Crystal & Space group & System & Functional & Remark & Result \\
\hline
cyclo[C(CH$_3$)(SiI$_2$)CHCHCHCH]* → (MeCp)* + SiI$_2$* on the Si-terminated ZrSi$_2$(021) surface (axes c < a < b) & - & - & rev-vdW-DF2 & this method missed its lab check & forward activation barrier from the adsorbed reactant 0.33 eV \\
LiF(100) surface & - & ligand transfer F* + Al(NMe2)3 → NMe2* + AlF(NMe2)2, which hands NMe2 to a top Li atom (originally bonded to 5 F), 1.18 nm² surface cell & r2SCAN+rVV10 & the saddle may be that of another motion & ZPE correction to E$_a$ (from the adsorbed state) 0.00 eV; ZPVE correction to the saddle-point energy relative to isolated reactants 0.01 eV \\
the reactant complex of the gas-phase ligand exchange Ir(CH3)F5 + Al(CH3)3 → Ir(CH3)2F4 + Al(CH3)2F & - & quartet & PBE0-D3(BJ)//ωB97X-D3(BJ) & not checked against measurements; strong spin-orbit coupling is left out & relative enthalpy at 298 K (vs. separated reactants) -253.5 kJ mol⁻¹ \\
cubic Sc$_2$O$_3$ & Ia-3 & ($\mathrm{Mg_{Sc}}$–$\mathrm{Zr_{Sc}}$) defect complex, ground-state structure at each charge state q & DD-r2SCAN & not checked against measurements & defect relaxation volume for q = 0 -0.1 Å3; lowest (most negative or least positive) strain derivative of the formation energy among defect orientations, (001) biaxial tension, q = 0 1 meV/%; maximum dE_f/dε over defect orientations for biaxial tensile strain in the (001) plane, charge state 0 3 meV/%; strain derivative of the defect formation energy for uniaxial stress along [110] (tensile strain positive), charge state 0, minimum over defect orientations -6 meV/%; highest slope of formation energy vs. tensile strain among defect orientations, uniaxial stress along [110], charge 0 6 meV/% \\
InAs (F-43m) with Ti on 3.12% of the In sites (5.6×10²⁰ cm⁻³) & - & periodic array of neutral dopants, at the undoped r2SCAN+rVV10 lattice, site symmetry -42m, no spin-orbit coupling & TASK on r2SCAN geometries & not checked against measurements; another form is close in energy, and other methods may prefer it & computed average energy above E$_v$ of the dopant-induced gap band in the majority-spin channel 0.58 eV; computed onset of the in-gap majority-spin impurity band (VBM set to zero) 0.56 eV; computed in-gap impurity band (IB) upper edge for majority spin (VBM = 0) 0.63 eV; fractional occupancy f of the majority-spin impurity band within the gap 100 %; Ti contribution to the majority-spin impurity band in the band gap 79 %; contribution of the atoms neighboring Ti to the majority-spin in-gap impurity band 4 % \\
wurtzite ZnO alloyed with Cd at 8.33% of the cation sites & - & (0001) thin film, in-plane biaxial strain -2%, one Zn$_{44}$Cd$_4$O$_{48}$ quasirandom supercell, homogeneous ferroelectric switching along the path through the planar h-BN-like configuration & DFT-LDA & the same calculation in r2SCAN+rVV10 missed its lab check; real films switch at far lower fields & theoretical intrinsic coercivity from the steepest slope of the polarization-reversal path, forward 44.6 MV/cm; intrinsic coercive field from max. dE/dP along the path, backward switching 43.2 MV/cm \\
O$_2$ on α-cristobalite SiO$_2$ (101) with 4.9 OCH$_3$ per square nanometre & - & coverage 0.61 per nm², reacted: O2H (with H from the surface, on C) & r2SCAN+rVV10 & not checked against measurements; other products may be lower & reactive adsorption energy relative to the gas-phase molecule (negative = exothermic) -1.23 eV \\
H-covered Rh(100) at a coverage of 10.5 H atoms/nm², starting from the clean surface & - & 1.15 nm² surface cell & r2SCAN+rVV10 & from a provisional projection; its electronic state is in doubt; r2SCAN+rVV10's magnetism here may be an artefact & mean ICOHP of the intact Rh–Rh back bonds before modification, for surface Rh bonded to 2 H of the added atoms -1.33 eV; ⟨ICOHP⟩ of intact Rh–Rh backbonds, after modification, surface Rh with 2 added H -1.18 eV \\